Simulation summary

| Formula | Symmetry | Case | Functional | Remark | Defect formation enthalpy ΔH_f [eV] |
|---|---|---|---|---|---|
| CsCuZnSe2 | Cmme | neutral Zn vacancy, 30-atom cell, from the pure elements | DFT (LDA) | doubtful: it includes the strain energy of another functional's geometry | 1.88 |
| KAgCl₃ | C2/c | neutral chlorine vacancy (2-fold site), 30-atom supercell, elemental reference states | DFT (r2SCAN) | doubtful | 1.13 |
| Bi4V2O11 | P-1 | neutral O vacancy (site 5 of 6), 34-atom cell, from the pure elements | optB88-vdW | doubtful: it includes the strain energy of another functional's geometry | 4.81 |
| KAlS₂ | C2 | neutral potassium interstitial, 32-atom supercell, elemental reference states | hybrid DFT (HSE06) | doubtful: it includes the strain energy of another functional's geometry | 0.73 |
| Ga₃PAs₂ | Pm | neutral arsenic vacancy (site 2 of 4), 24-atom supercell, elemental reference states | BEEF-vdW | - | 2.66 |
| VCr₂AlB₄ | Pmmm | neutral aluminum vacancy, 32-atom supercell, elemental reference states | DFT (LDA) | doubtful: it includes the strain energy of another functional's geometry | 3.56 |
| In₈P₃As₅ | P3m1 | neutral arsenic vacancy (site 2 of 5), 48-atom supercell, elemental reference states | OFR2 | doubtful: it includes the strain energy of another functional's geometry | 2.51 |
| Mg₅Sc₃ | Cmmm | neutral scandium vacancy (14-fold site), 32-site supercell, μ_Mg at the Mg-rich limit | AM05 | doubtful: it includes the strain energy of another functional's geometry | 1.23 |
| AgCrTiS4 | P2/m | neutral Ti vacancy, 28-atom cell, from the pure elements | hybrid DFT (HSE06) | doubtful: it includes the strain energy of another functional's geometry | 6.91 |
| Cs₂SrPb₂Se₄ | C2/m | neutral cesium interstitial, 27-atom supercell, elemental reference states | DFT-PBEsol | doubtful | 0.52 |
| MgRh₄Zn₃ | R3̄m | neutral rhodium-on-magnesium antisite defect, 32-atom supercell, elemental reference states | hybrid DFT (HSE06) | doubtful: it includes the strain energy of another functional's geometry | 1.72 |
| KNaZn3O4 | Cm | neutral Zn vacancy (site 3 of 3), 27-atom cell, from the pure elements | DFT-PBEsol | - | 4.76 |
| TiTaNbRu₃ | P4mm | neutral niobium-on-tantalum antisite defect, 24-atom supercell, elemental reference states | DFT (r2SCAN) | - | 0.34 |
| Sn4Ge4SSe7 | Pm | neutral Sn vacancy (site 3 of 3), 32-atom cell, from the pure elements | hybrid DFT (HSE06) | doubtful: it includes the strain energy of another functional's geometry | 1.64 |
| Hf2Sn2S7Se | Pm | neutral S vacancy (site 7 of 7), 24-atom cell, from the pure elements | DFT-PBEsol | doubtful: it includes the strain energy of another functional's geometry | 1.70 |
| In2Ga3AsSb4 | Imm2 | neutral Ga-on-In antisite (next to 2 As and 2 Sb), 30-atom cell, from the pure elements | DFT (r2SCAN) | - | 0.02 |
| BaHfAs₂ | P6₃/mmc | neutral hafnium interstitial, 32-atom supercell, elemental reference states | MACE-MPA-0 (machine-learned potential) | - | 1.45 |
| MnPd₂O₆ | P3̄1m | neutral oxygen vacancy, 27-atom supercell, elemental reference states | DFT (r2SCAN) | doubtful: it includes the strain energy of another functional's geometry | 2.04 |
| W₃MoSeTe₇ | P3m1 | neutral selenium-on-tungsten antisite defect (site 1 of 3), 36-atom supercell, elemental reference states | DFT (r2SCAN) | doubtful: it includes the strain energy of another functional's geometry | 3.14 |
| Mg₅Rh₆Bi | C2/m | neutral magnesium vacancy (site 2 of 3), 36-atom supercell, elemental reference states | r2SCAN+D3(BJ) | - | 4.02 |
| IrPt | P4/nmm | neutral platinum vacancy, 32-site supercell, μ_Pt at the Pt-rich limit | DFT-PBEsol | - | 1.39 |
| SnPtGe | F4̄3m | neutral tin vacancy, 24-atom supercell, elemental reference states | rSCAN | doubtful: it includes the strain energy of another functional's geometry | 0.93 |
| Pd₁₅AuIn₄ | P4/mmm | neutral indium-on-palladium antisite defect (site 1 of 6), 40-atom supercell, elemental reference states | DFT-PBEsol | doubtful | -1.44 |
| Ba₃Hf₂VO₉ | P3̄m1 | neutral copper interstitial, 30-atom supercell, elemental reference states | hybrid DFT (HSE06) | doubtful: it includes the strain energy of another functional's geometry | 3.42 |